| formula | case | functional | remark | E$_{seg}$ from atomic layer 9 to atomic layer 3 (negative if favourable) [eV] | segregation energy from the ninth to the fifth atomic layer (negative if favorable) [eV] | energy change on moving the solute from the ninth to the seventh atomic layer (negative if favourable) [eV] |
|---|---|---|---|---|---|---|
| H-covered GaP(001)-2×2 | neutral Se atom on P's site, 1.18 nm² periodic cell with one H atom on every dimer | rev-vdW-DF2//r2SCAN+rVV10 | r2SCAN+rVV10 missed its lab check | -0.23 | -0.08 | -0.09 |